Calculated properties

- HF-induced splitting of GeH(GeH₃)₂-SiH₃ (SiGe model cluster) at its Ge–Si bond under aqueous conditions, with 3 extra water molecules treated explicitly, 1 mol L⁻¹ etchant, direct pathway involving no adduct: LC-ωPBE-D3(BJ)/SMD//B3LYP-D4 (remark: this method missed its lab check; the change with temperature is unreliable; ωB97M-V's barriers for Ge and SiGe are far above those from measured etch rates) base-10 logarithm of the per-bond Eyring rate in s⁻¹ at 80 °C and an etchant concentration of 1 mol L⁻¹ -18.2
- interstitial H in amorphous In-Ga-Zn-O with an In:Ga:Zn atomic ratio of 1:3:6, charge +1, hydroxyl O bonded to Zn at 2.01 and 2.01 Å and Ga at 2.03 Å, next O at 1.64 Å from H: r2SCAN meta-GGA (remark: a learned potential made the glass; this method's wavenumbers just missed their lab check) harmonic ν(O-H) 3081 1/cm, length of the O–H bond 0.997 Å, net Bader charge of H 0.62 e
- the aqueous cleavage of the Si-C bond of Si(OH)3-CH2NH2 (a cluster model of a low-k film, as made or after a plasma) by water, 3 further explicit waters, in pure water, associative path: PBE0-D3(BJ)/SMD//B3LYP-D4 (remark: this method missed its lab check) ΔG‡ at 25 °C (maximum rise in G from the reactants or any prior minimum) 106.6 kJ/mol, log10(k_Eyring/s⁻¹) per bond at 25 °C in pure water -5.9
- uncovered (111) face of copper, F atom (bonded to Mo; F-Mo 1.83 Å; one of 2 alike) of intact adsorbed MoF6, coverage = 1.14/nm2: r2SCAN on r2SCAN+rVV10 geometries (remark: a charge-transfer final state, so the main line may lie higher) net Bader charge of the core-ionized fluorine atom, core-hole charge included 0.03 e, Bader electrons gained by the adsorbate upon core-hole creation (overestimates the charge transfer) 0.88
- fifth transition state in the aqueous cleavage of the Si-N bond of Si(NH2)3-N(SiH3)2 (a cluster model of silicon nitride) by HF, 3 further explicit waters, etchant at 1 mol/L, associative path; at this point: Si-N breaks: B3LYP-D4/C-PCM length of the Si–N bond to the leaving group 2.275 Å, unsigned wavenumber of the imaginary mode 55 1/cm
- Al₃Zr (space group I4/mmm, No. 139), 0.2 at% Zr above stoichiometry, D0_23 (tI16) polymorph: r2SCAN + dilute-defect thermodynamics (remark: this method missed its lab check on diffusion in compounds; may not be converged with the cell's size) apparent c-axis diffusion activation energy at 300 °C, Zr antisite–vacancy complex mechanism, formation plus migration 3.44 eV
- AlHCl₂ on Ir(111): rev-vdW-DF2 (remark: this method missed its lab check; a bond is so stretched that an adsorbate may be little more than its pieces) adsorption energy E_ads (negative = bound) -3.09 eV, formation energy referenced to solid Al and gas-phase HCl and H₂ -4.75 eV
- Ga₂O₃ in the amorphous phase, Ga atom (neighbours O at 1.83, 1.86, 1.87 and 1.87 Å; nearest metal Ga at 2.78 Å; 4.01 Å from the defect) at an O vacancy (charge +1; the missing O was bonded to 3 Ga; nearest metals Ga at 1.7 Å, Ga at 2.0 Å, Ga at 2.3 Å, Ga at 3.1 Å and Ga at 3.6 Å): LAK on r2SCAN geometries (remark: not checked against measurements; a learned potential made the glass; the isotropic part lacks core polarization; this form is never the stable one in HSE06) A_iso(⁶⁹Ga) 90.0 MHz, principal hyperfine parameter Aii(⁶⁹Ga), smallest by absolute value 87.0 MHz, ⁶⁹Ga hyperfine principal value (intermediate in magnitude) 88.0 MHz, ⁶⁹Ga hyperfine principal value (largest in magnitude) 96.0 MHz
- model 2 of the amorphous SiO₂/amorphous InGaZnO₄ heterostructure, In atom (bonded to 6 O at 2.06 to 2.42 Å; 0.1 Å into the amorphous InGaZnO4 from the interface) in a stack: HSE06 hybrid DFT (remark: one small model of the interface) ground-state IAO charge of In 1.26 e
- uncovered (111) face of rhodium, adsorbed atomic S, coverage = 1.01/nm2: r2SCAN on r2SCAN+rVV10 geometries work function with the adsorbate present 5.19 eV
- N dangling bond (backed by two Si) near the interface of Si₃N₄ on Si(001), 1.6 Å into the amorphous Si3N4 from interface 1, total charge 0, reaction: N-H + H′2 → N-H′ + HH′: RPBE (remark: one path at one site in one model; more than one step, with one saddle converged; not checked against measurements) ETS − EIS 2.09 eV, reverse reaction barrier 2.09 eV
- OH/H₂O-terminated GaN(0001) (3:1 ratio, all surface Ga atoms capped), band of the O-H stretch of OH bonded to Ga (3 modes per cell), computational cell 1.0 nm² in area: rev-vdW-DF2 (remark: the slab has an unscreened polarization field) intensity-weighted centroid of the harmonic frequencies 3632 1/cm
- H₃PO₄-induced splitting of Si(OH)F₂-OSiH₃ (SiO₂ model cluster) at its Si–O bond under aqueous conditions, 3 additional explicit water molecules, 1 M etchant, associative mechanism: ωB97M-V/SMD//B3LYP-D4 (remark: this method missed its lab check) electronic energy of the exit-channel complex relative to the separated-reactant asymptote -24.0 kJ/mol
- gas-phase reaction Mo(NEt2)4 → MoH(NEt2)3 + EtN=CHMe: PBE0-D3(BJ) (remark: not checked against measurements; a ground state's spin is unsure) reaction enthalpy change, ΔH_rxn (298 K) 151.3 kJ/mol, entropy of reaction at 298 K and 1 bar 238 J/(mol K)
- gas-phase reaction Hf(NMe2)3(OMe) → Hf(NMe2)2(OMe) + NMe2: a collision-limit estimate on r2SCAN-D4//PBE0-D3(BJ) (remark: not checked against measurements) upper limit of log10 k∞ (k∞ in s⁻¹) at 200 °C -19.5, upper limit of log10 k∞ (k∞ in s⁻¹) at 300 °C -12.6, upper limit of log10 k∞ (k∞ in s⁻¹) at 400 °C -7.7
- TS of the ligand exchange SiCl₄(g) + AlH(CH₃)₂(g) → SiHCl₃(g) + Al(CH₃)₂Cl(g), singlet PES, step 1/2: ωB97X-D3(BJ) imag. freq. (abs. value) 184 1/cm, Hirshfeld charge of the first reactant fragment 0.12 e